DFT results

PBE+D3 run on MgCdTe2 [#115] finished: harmonic mean of the directional hole effective masses = 0.296 m_0
PBE+D3 run on zincblende AlP, biaxially strained by +0.5% in the (001) plane finished: harmonic mean of the directional hole effective masses = 0.350 m_0, elastic strain energy = 0.399 meV atom⁻¹, half-trace of the in-plane stress tensor (compression negative) = 0.623 GPa